{"compound": "Cr3C(011) [Pnma]/Sc2Se3(001) [Fddd] Schottky contact", "method": "r2SCAN+rVV10 with HSE06 band edges", "remark": "this method failed a lab check: a barrier's change between two metals on one substrate", "φ_Bn [eV]": 0.25, "φ_Bp [eV]": 1.00}
{"compound": "TaNi3/GaN(000-1) Schottky junction", "method": "r2SCAN with HSE06 band edges", "remark": "this method failed its lab check", "φ_Bn [eV]": 1.34, "φ_Bp [eV]": 1.81}